According to PBE, PbCdTe2 (space group R-3m) (+1% biaxial strain in the (0001) plane) has an out-of-plane strain normal to (0001) of -1.050 %.
At the PBEsol level, calcite-type indium(III) borate ((0001) in-plane biaxial strain of -1.5%) shows an out-of-plane strain normal to (0001) of 1.899 %.
According to PBEsol, rhombohedral La2TiFeO6 (space group R-3) ((0001) in-plane biaxial strain of +2%) has an out-of-plane strain normal to (0001) of -1.920 %.
According to PBEsol, trigonal Li2AgHF2 (space group P-3m1) ((0001) in-plane biaxial strain of -1.5%) has an out-of-plane strain normal to (0001) of 0.750 %.
According to PBEsol, rhombohedral FeIr3Sn4 (space group R3) ((0001) in-plane biaxial strain of +2.4%) (remark: not the ground state) has an out-of-plane strain normal to (0001) of -3.550 %.
According to PBE+D3(BJ), trigonal NbWS3Te (space group P3m1) ((0001) in-plane biaxial strain of +3%) has an out-of-plane strain normal to (0001) of -1.972 %.
At the PBE level, Mo2N (space group R-3m) (-2.25% biaxial strain in the (0001) plane) shows an out-of-plane strain normal to (0001) of 1.940 %.
At the PBEsol level, hexagonal ZrC (zirconium(IV) carbide) (space group P63mc) ((0001) in-plane biaxial strain of -1%) shows an out-of-plane strain normal to (0001) of 1.702 %.
At the PBE+D3(BJ) level, Mo2SSe3 (space group P-6m2) (+1.5% biaxial strain in the (0001) plane) shows an out-of-plane strain normal to (0001) of -0.579 %.
According to PBEsol, rhombohedral CdHgZr2S6 (space group R32) ((0001) in-plane biaxial strain of -1.6%) has an out-of-plane strain normal to (0001) of 2.212 %.
According to PBEsol, rhombohedral Cd2TiSnO6 (space group R3) ((0001) in-plane biaxial strain of -1%) has an out-of-plane strain normal to (0001) of 1.110 %.
At the PBE level, rhombohedral Mg3ZnSi2O8 (space group R-3m) ((0001) in-plane biaxial strain of +1.6%) shows an out-of-plane strain normal to (0001) of -0.931 %.